First-principles data

DD-PBE0 gives oxygen vacancy in amorphous indium–gallium–zinc oxide (In:Ga:Zn atomic ratio 1:1:2) (realization no. 1 of the 162-atom cell, electron chemical potential at the CBM, atomic reference ½O2) (remark: a learned potential made the glass; not checked against measurements; corrected for the glass's own relaxation) a formation energy of the most favorable site in the +2 charge state of 3.33 eV.
ωB97X-D3(BJ) predicts that gaseous GaF3(thf) (name: trifluoro(tetrahydrofuran)gallium) has a zero-point vibrational energy (ZPVE) of 3.449 eV.
transition-state theory on r2SCAN+rVV10 gives the reaction Mo(MeCp)(CO)2(NO) → Mo(MeCp)(CO)(NO)* + CO (Mo(MeCp)(CO)2(NO) = dicarbonyl(methylcyclopentadienyl)(nitrosyl)molybdenum) at a full inhibitor layer of acetylacetone (enol) (bound by Hacac + OH* → C5H7O2* + H2O; 3.6 per nm²), less one molecule per cell, on a-Al2O3 with an OH site density of 7.2 sites/nm² (lateral cell area 1.11 nm², under 10 Pa of gas) (remark: not checked against measurements; one patch of a glass that a learned potential made; the slab has a lower form; with estimated vibrations) a base-10 logarithm of the per-site net rate in s⁻¹ at 150 °C, assuming no competing reactions of -20.3, a base-10 logarithm of the per-site net rate in s⁻¹ at 250 °C, assuming no competing reactions of -16.9 and a base-10 logarithm of the per-site net rate in s⁻¹ at 350 °C, assuming no competing reactions of -14.6.
CCSD(T)//ωB97X-D3(BJ) gives the gas-phase dissociative ionization e⁻ + nPrSH → nPr⁺ (rearranged) + SH + 2 e⁻ (parent molecule: 1-propanethiol) (remark: not checked against measurements) a thermochemical reaction threshold ΔE(0 K) of 10.40 eV.
PBEsol on r2SCAN+rVV10 geometries predicts that a free-standing (001) film of 6 cation layers cut from polar orthorhombic (Pca21) ZrO2 (polar axis c, with 1 H2O taken up on each face and 1 × (H⁺ taken off on the positive face and H⁺ added on the negative face) per 27 Å² cell) (remark: not checked against measurements; sensitive to the arrangement of H) has an E_vac at the face with positive polarisation charge referenced to E_vac at the face with negative polarisation charge of 0.99 eV.
scalar-relativistic Hartree-Fock gives an isolated neutral Ba–Hf atom pair (pair energy minus the sum of the isolated-atom energies, lowest state found) (remark: not checked against measurements; lacks spin-orbit coupling, which matters here) a V(r = 1.8 Å) of 16.20 eV, a V(r = 2 Å) of 7.960 eV, a V(r = 2.2 Å) of 4.038 eV, a V(r = 2.4 Å) of 2.138 eV and a V(r = 2.6 Å) of 1.091 eV.
rev-vdW-DF2//r2SCAN+rVV10 gives the reaction N-H* + SiMe3(OMe) → N-SiMe3* + MeOH (SiMe3(OMe) = methoxytrimethylsilane) on a-Si3N4 slab terminated by NH2 (4.3 nm⁻²) and NH (4.3 nm⁻²) (1.16 nm² of surface per supercell) (remark: r2SCAN+rVV10 missed its lab check on barriers; a higher saddle may lie on the way; its edge-sharing tetrahedra may be unusually reactive; one patch of a glass that a learned potential made; the slab has a lower form) an ETS − EIS, with the adsorbed state as initial state (IS) of 1.30 eV and a ΔE‡ relative to the separated reactants of 0.66 eV.
r2SCAN+rVV10//rev-vdW-DF2 gives a (001)-oriented surface of Ni2Si (dinickel silicide) [Pnma, no. 62] (outer planes as cut: Si/Ni/Ni/Si at depths of 0.0/0.4/1.2/1.6 Å, axes: 5.0 × 3.7 × 7.0 Å) (remark: not checked against measurements) a surface formation energy (at mid-range chemical potentials) of 2.4 J m-2.